Simulation summary

1. 4H-SiC in P6_3mc, copper incorporated on the silicon sublattice, Si(h) site, total magnetization 1 μ_B (q = -2) and 0 μ_B (q = -3): DD-r2SCAN mass-weighted displacement ΔQ between charge states -2 and -3 0.52 amu^½ Å, largest atom displacement on changing charge state, -2/-3 0.05 Å
2. wurtzite GaN in P63mc, Si on N's site, net spin 1 μB at charge +2 and 2 μB at charge +1, in a metastable form at charge +2: DD-r2SCAN (remark: one charge is never the lowest (negative U); the same atoms are lower as another defect) mass-weighted displacement ΔQ between charge states +2 and +1 1.75 amu^½ Å, largest atom displacement on changing charge state, +2/+1 0.14 Å
3. monoclinic HfO2 in P2_1/c, bromine incorporated on the oxygen sublattice, oxygen site having 3 hafnium neighbours, mean distance 2.08 Å, excess of spin-up over spin-down worth 1 μB at charge 0 and 0 μB at charge -1: HISS mass-weighted displacement ΔQ between charge states 0 and -1 2.01 amu^½ Å, largest atom displacement on changing charge state, 0/-1 0.13 Å
4. beta-Ga2O3 in C2/m, C on O's site, on the O site with 3 Ga neighbours at a mean 1.91 Å, net spin 0 μB at charge +2 and 1 μB at charge +1, in a metastable form at charge +1: HISS (remark: one charge is never the lowest (negative U)) mass-weighted displacement ΔQ between charge states +2 and +1 2.87 amu^½ Å, largest atom displacement on changing charge state, +2/+1 0.18 Å